Calculated properties

Task: estimate the r²SCAN result for Ti2NiPt [Pmmn].
Answer: nearest neighbours (Ti–Ni) 2.45 Å and nearest neighbours (Ti–Pt) 2.61 Å